DFT results

| Formula | Space group | Case | Method | Remark | Result | measured |
|---|---|---|---|---|---|---|
| Sn<sub>2</sub>Ge<sub>2</sub>AsO<sub>7</sub> | Cm | dopants on mutually distant sites | HSE12 | - | calculated maximum gap around the Fermi energy 1.271 eV; calculated HOMO-LUMO energy gap ΔE<sub>HL</sub> 1.271 eV; net μ<sub>spin</sub> per cell 2 μ_B; maximum spin magnetic moment on a single atom 0.485 μ_B | - |
| In<sub>7</sub>P<sub>3</sub>As<sub>4</sub> | R3 | tellurium atom occupying an arsenic lattice site (TeAs) (site 2 of 2), substituted fraction x = 1/8 | r2SCAN | - | calculated maximum gap around the Fermi energy 0.384 eV; calculated HOMO-LUMO energy gap ΔE<sub>HL</sub> 0.000 eV | - |
| GeS2 | P42/nmc | - | DD-r2SCANH | - | calculated maximum gap around the Fermi energy 2.679 eV; calculated HOMO-LUMO energy gap ΔE<sub>HL</sub> 2.679 eV | GeS2 (amorphous): optical gap 3.15 eV |
| InAl3PAs3 | P3m1 | - | DD-RSH-CAM | - | calculated maximum gap around the Fermi energy 1.827 eV; calculated HOMO-LUMO energy gap ΔE<sub>HL</sub> 1.827 eV | - |
| Tl<sub>2</sub>TeCl<sub>2</sub>Br<sub>4</sub> | C2/m | indium atom occupying a thallium lattice site (InTl), substituted fraction x = 1/8 | r2SCAN | - | calculated maximum gap around the Fermi energy 2.333 eV; calculated HOMO-LUMO energy gap ΔE<sub>HL</sub> 2.333 eV | - |
| In2GaP3 | Pmn21 | Ge substituting for Ga, 1 in 4 | HSE06 | - | calculated maximum gap around the Fermi energy 1.024 eV; calculated HOMO-LUMO energy gap ΔE<sub>HL</sub> 0.000 eV | - |
| KGeCl<sub>3</sub> | P-1 | neutral interstitial germanium (Ge<sub>i</sub>), 30 atoms per supercell | r2SCAN | - | calculated maximum gap around the Fermi energy 2.025 eV; calculated HOMO-LUMO energy gap ΔE<sub>HL</sub> 2.025 eV | - |
| β-Li3PO4 | Pmn21 | N substituting for O (site 3 of 3), 1 in 16 | GW (G0W0@r2SCAN) | doubtful | calculated maximum gap around the Fermi energy 4.158 eV | undoped Li3PO4 (γ, Pnma): band gap 8.0 eV (single crystal) |
| SrAgTeF | P4/nmm | phosphorus atom occupying a tellurium lattice site (PTe), substituted fraction x = 1/8 | r2SCAN+D3(BJ)-ATM | - | calculated maximum gap around the Fermi energy 1.727 eV; calculated HOMO-LUMO energy gap ΔE<sub>HL</sub> 0.000 eV | - |
| Ba<sub>2</sub>P<sub>7</sub>I | P2<sub>1</sub>/m | neutral vacancy on the phosphorus sublattice (VP) (site 5 of 5), 40 atoms per supercell | MN15 | - | calculated maximum gap around the Fermi energy 2.992 eV; calculated HOMO-LUMO energy gap ΔE<sub>HL</sub> 2.992 eV; net μ<sub>spin</sub> per cell 1 μ_B; maximum spin magnetic moment on a single atom 0.318 μ_B | - |
| InGa<sub>2</sub>Al<sub>5</sub>P<sub>8</sub> | Pm | neutral vacancy on the phosphorus sublattice (VP) (site 6 of 8), 32 atoms per supercell | HSE06 | doubtful | calculated maximum gap around the Fermi energy 0.819 eV; net μ<sub>spin</sub> per cell 0.500 μ_B; maximum spin magnetic moment on a single atom 0.069 μ_B | - |
| In<sub>6</sub>PAs<sub>4</sub>Sb | P3m1 | - | PBE0 | - | calculated maximum gap around the Fermi energy 0.309 eV; calculated HOMO-LUMO energy gap ΔE<sub>HL</sub> 0.309 eV | - |
| Ga7AlSe5S3 | P3m1 | neutral S-on-Se antisite (site 5 of 5), 48-atom cell | HSE06+D3(BJ) | - | calculated maximum gap around the Fermi energy 1.974 eV; calculated HOMO-LUMO energy gap ΔE<sub>HL</sub> 1.974 eV | - |
| ordered Sc<sub>0.5</sub>Al<sub>0.5</sub>N | P2/m | cadmium atom occupying an aluminum lattice site (CdAl) (site 2 of 2), substituted fraction x = 1/6 | PBEsol | - | calculated maximum gap around the Fermi energy 0.908 eV; calculated HOMO-LUMO energy gap ΔE<sub>HL</sub> 0.000 eV | - |
| CaY<sub>2</sub>Se<sub>4</sub> | P2/m | neutral interstitial calcium (Ca<sub>i</sub>), 28 atoms per supercell | HSE06 | - | calculated maximum gap around the Fermi energy 1.976 eV; calculated HOMO-LUMO energy gap ΔE<sub>HL</sub> 0.000 eV | - |
| BaSr<sub>7</sub>Ti<sub>8</sub>O<sub>24</sub> | Pm-3m | yttrium atom occupying a strontium lattice site (YSr) (site 3 of 3), substituted fraction x = 1/7 | PBEsol+U | - | calculated maximum gap around the Fermi energy 2.509 eV; calculated HOMO-LUMO energy gap ΔE<sub>HL</sub> 0.000 eV | - |